First-principles data

(101)-oriented α-cristobalite SiO2 with a single-silanol surface concentration of 4.9 × 10¹⁴ cm⁻², C atom (in C6H19HfInN3O2; bonded to 3 H and N; 1.3 Å above the adsorbate-free surface's top heavy atom) of the adsorbed product of the step In-O-H* + Hf(NMe2)4 → In-O-Hf(NMe2)3* + HNMe2 (earlier: InMe3 binds at O-H and loses Me as CH4, then H2O replaces the grafted group's Me with OH, releasing CH4 (twice)), coverage 0.61 × 10¹⁴ cm⁻² by PBEsol ΔSCF on r²SCAN+rVV10 geometries (remark: not checked against measurements; the product may have lower forms) -> core-level C 1s binding-energy shift (relative to C bonded to 3 H and N in gaseous Hf(NMe2)4) -0.13 eV
2×1-reconstructed Si(100) slab with both atoms of every dimer singly Cl-terminated, C atom (bonded to 3 H and N; one of 2 alike) of intact adsorbed 1,3-dimethylimidazol-2-ylidene, coverage 0.85 × 10¹⁴ cm⁻² by HSE06 ΔSCF on r²SCAN+rVV10 geometries (remark: not checked against measurements; a bond of the surface opens) -> core-level C 1s binding-energy shift (relative to C bonded to 3 H and N in gaseous IMe) -0.34 eV
bare Ru(0001) surface, C atom (bonded to 3 H and C; one of 3 alike) of intact adsorbed GaEt3, coverage 0.99 × 10¹⁴ cm⁻² by r²SCAN ΔSCF on r²SCAN+rVV10 geometries (remark: not checked against measurements; at best metastable, as a reacted form is lower) -> core-level C 1s binding-energy shift (relative to C bonded to 3 H and C in gaseous GaEt3, after adding the adsorbate-free surface's work function) -0.84 eV, initial-state part of the C 1s shift (relative to C bonded to 3 H and C in gaseous GaEt3, after adding the adsorbate-free surface's work function) 1.33 eV, final-state (screening) part of the C 1s shift (relative to C bonded to 3 H and C in gaseous GaEt3, after adding the adsorbate-free surface's work function) -2.17 eV
bare Ir(111), C atom (bonded to 3 H and C) of intact adsorbed EtSH, coverage 0.98 per nm² by r²SCAN ΔSCF on r²SCAN+rVV10 geometries (remark: not checked against measurements) -> core-level C 1s binding-energy shift (relative to C bonded to 3 H and C in gaseous EtSH, after adding the adsorbate-free surface's work function) -0.86 eV, initial-state part of the C 1s shift (relative to C bonded to 3 H and C in gaseous EtSH, after adding the adsorbate-free surface's work function) 1.31 eV, final-state (screening) part of the C 1s shift (relative to C bonded to 3 H and C in gaseous EtSH, after adding the adsorbate-free surface's work function) -2.17 eV
(0001)-oriented β-Si3N4 with surface concentrations of 6.0 × 10¹⁴ NH2/cm² and 6.0 × 10¹⁴ NH/cm², C atom (in C4H8O; bonded to 3 H and C) of reacted butanal (turned into C4H10NO (with NH2 from the slab, on Si)), coverage 0.67 × 10¹⁴ cm⁻² by PBEsol ΔSCF on r²SCAN+rVV10 geometries (remark: not checked against measurements; other products may be lower) -> core-level C 1s binding-energy shift (relative to C bonded to 3 H and C in gaseous butanal) -1.24 eV
bare TiN(100), C atom (bonded to H and 2 C; one of 3 alike) of intact adsorbed Pt(MeCp)Me3, coverage 0.86 per nm² by r²SCAN ΔSCF on r²SCAN+rVV10 geometries (remark: not checked against measurements; partly dissociated, with a bond stretched by over 18%) -> core-level C 1s binding-energy shift (relative to C bonded to H, 2 C and Pt in gaseous Pt(MeCp)Me3, 1.43, 1.43 and 2.33 Å from its heavy neighbours, after adding the adsorbate-free surface's work function) -2.75 eV, initial-state part of the C 1s shift (relative to C bonded to H, 2 C and Pt in gaseous Pt(MeCp)Me3, 1.43, 1.43 and 2.33 Å from its heavy neighbours, after adding the adsorbate-free surface's work function) -1.10 eV, final-state (screening) part of the C 1s shift (relative to C bonded to H, 2 C and Pt in gaseous Pt(MeCp)Me3, 1.43, 1.43 and 2.33 Å from its heavy neighbours, after adding the adsorbate-free surface's work function) -1.65 eV
bare AlN(10-10), C atom (in CF; bonded to F, and to N and Al of the surface) of reacted CF2 (split into CF (on Al and N) and F (on Al)), coverage 1.08 per nm² by HSE06 ΔSCF on r²SCAN+rVV10 geometries (remark: not checked against measurements; other products may be lower; less sure, as electrons probably drifted into a level that the hole pulls down) -> core-level C 1s binding-energy shift (relative to C bonded to 2 F in gaseous CF2) -6.38 eV
bare Mo(110) surface, C atom (in C8H13Pt; bonded to H and 2 C, and to 3 Mo of the surface; one of 2 alike) of the adsorbed product of the step Pt(MeCp)Me3 → Pt(MeCp)Me2* + Me*, coverage 0.89 × 10¹⁴ cm⁻² by r²SCAN ΔSCF on r²SCAN+rVV10 geometries (remark: not checked against measurements; the product may have lower forms) -> core-level C 1s binding-energy shift (relative to C bonded to H, 2 C and Pt in gaseous Pt(MeCp)Me3, 1.43, 1.43 and 2.33 Å from its heavy neighbours, after adding the adsorbate-free surface's work function) -1.05 eV, initial-state part of the C 1s shift (relative to C bonded to H, 2 C and Pt in gaseous Pt(MeCp)Me3, 1.43, 1.43 and 2.33 Å from its heavy neighbours, after adding the adsorbate-free surface's work function) 1.48 eV, final-state (screening) part of the C 1s shift (relative to C bonded to H, 2 C and Pt in gaseous Pt(MeCp)Me3, 1.43, 1.43 and 2.33 Å from its heavy neighbours, after adding the adsorbate-free surface's work function) -2.53 eV
4H-SiC (#186), defect pair of phosphorus on the silicon site and fluorine on the carbon site, 4H polytype, charge 0, on the Si site with 4 C at 1.89 to 1.90 Å and the C site with 4 Si at 1.89 Å, atom: C with 1 P at 1.88 Å and 3 Si at 1.88 to 1.92 Å, 1.9 Å from the defect by PBEsol ΔSCF on r²SCAN geometries (remark: such values missed their lab check) -> core-level C 1s binding-energy shift (relative to the same site in the perfect crystal) 0.46 eV, core-level C 1s binding-energy shift (relative to the mean over C's sites in the perfect crystal) 0.48 eV
hydroxyl-terminated α-Al2O3(0001) at a bridging OH coverage of 15.3 nm⁻², C atom (in C4H10Ga; bonded to 3 H and C; one of 2 alike) of the adsorbed product of the step O-H* + GaEt3 → O-GaEt2* + C2H6, coverage 0.73 × 10¹⁴ cm⁻² by HSE06 ΔSCF on r²SCAN+rVV10 geometries (remark: not checked against measurements; the product may have lower forms) -> core-level C 1s binding-energy shift (relative to C bonded to 3 H and C in gaseous GaEt3) -1.59 eV
C (#227), substitutional yttrium atom, charge -1, atom: C with 3 C at 1.47 Å and 1 Y at 1.99 Å, 2.0 Å from the defect by PBEsol ΔSCF on r²SCAN geometries (remark: such values missed their lab check) -> core-level C 1s binding-energy shift (relative to the perfect crystal) -3.61 eV
nitrided SiO2 on the polar faces of 4H-SiC, C atom (bonded to 1 O at 1.44 Å and 3 Si at 1.92 to 1.95 Å; 0.7 Å into the 4H-SiC from the interface at the C face (000-1) of 4H-SiC) in a stack by PBEsol ΔSCF on HSE06 geometries (remark: atoms' shifts narrowly missed their lab check; one small model of the interface) -> core-level C 1s binding-energy shift (relative to the mean line inside the 4H-SiC) 2.20 eV, initial-state part of the C 1s shift (relative to the mean line inside the 4H-SiC) 2.01 eV, final-state (screening) part of the C 1s shift (relative to the mean line inside the 4H-SiC) 0.19 eV
monoclinic HfO2(-111) hydroxylated to 2.3 bridged and 2.3 terminal OH groups/nm², C atom (in C9H17HfN2; bonded to 3 H and N; one of 4 alike) of the adsorbed product of the step O-H* + HfCp(NMe2)3 → O-Hf(C5H5)(NMe2)2* + HNMe2, coverage 0.76 × 10¹⁴ cm⁻² by HSE06 ΔSCF on r²SCAN+rVV10 geometries (remark: not checked against measurements; the product may have lower forms) -> core-level C 1s binding-energy shift (relative to C bonded to 3 H and N in gaseous HfCp(NMe2)3) -0.50 eV